1. HfRh6As4 [P-6m2]: r²SCAN elastic stiffness C11 274 GPa, elastic stiffness C12 144 GPa, elastic stiffness C13 168 GPa, elastic stiffness C33 272 GPa, elastic stiffness C44 42.2 GPa